DFT results

## Si–N bond cleavage in Si(NH2)3-NH2 (silicon nitride cluster model) via acid hydrolysis with aqueous H3O⁺, +1 explicit H2O, [etchant] = 1 M, associative route
ωB97M-V/SMD//B3LYP-D4 results
remark: this method missed its lab check; the change with temperature is unreliable; with so few waters the barrier may be far off; ωB97M-V's Si-N barriers are far below those from measured etch rates
free energy of activation ΔG_act (80 °C, max. rise from reactants or any prior minimum): 34.3 kJ/mol
log₁₀(k_TST/s⁻¹) per bond (80 °C, [etchant] = 1 M): 7.8
free energy of activation ΔG_act (160 °C, max. rise from reactants or any prior minimum): 37.3 kJ/mol
log₁₀(k_TST/s⁻¹) per bond (160 °C, [etchant] = 1 M): 8.5